Calculated properties

Q: What does HSE give for the $\mathrm{Hf_{Y}}$–$\mathrm{H_{i}}$ complex in cubic yttrium oxide in Ia$\bar{3}$ (charge +1, spin 1/2, on the Y site with 6 O at a mean 2.28 Å, about C1 symmetry, nucleus: Y with 6 O at 2.26 to 2.33 Å and 1 H at 2.41 Å, 2.41 Å from the atom with the most spin) (remark: this charge is never the stable one; the isotropic part lacks core polarization)?
A: The isotropic ⁸⁹Y hyperfine coupling a is 8.86 MHz and the axial ⁸⁹Y hyperfine coupling b (A∥ = a + 2b) is -0.18 MHz.

Task: estimate the PBEsol on HSE06 geometries result for the $\mathrm{Ti_{Al}}$–$\mathrm{Y_{Al}}$ complex in wurtzite aluminum nitride (charge 0, spin 1/2, about Cs symmetry, nucleus: Y with 5 N at 2.16 to 2.90 Å, part of the defect, 3.14 Å from the atom with the most spin) (remark: hardly checked against measurements for such a metal; the isotropic part lacks core polarization).
Answer: isotropic ⁸⁹Y hyperfine coupling a 0.87 MHz and axial ⁸⁹Y hyperfine coupling b (A∥ = a + 2b) -1.19 MHz